Calculated properties

Formula	System	Method	Remark	Adsorption energy ΔE_ads of the unreacted species (more negative = more strongly bound) [eV]	ΔE (separated reactants → product) [eV]	ΔE_r for the best of the sites examined (separated reactants to product) [eV]
α-cristobalite SiO2 cut along the (101) plane and hydroxylated to 4.9 Q³ Si–OH groups per nm²	etch step (*O)3SiH + HCl(g) → (*O)2SiHCl + *OH (HCl breaking the Si-O back bond), computational cell spanning 1.63 nm² in the surface plane	rev-vdW-DF2//r2SCAN+rVV10	not checked against measurements	-0.47	0.68	0.05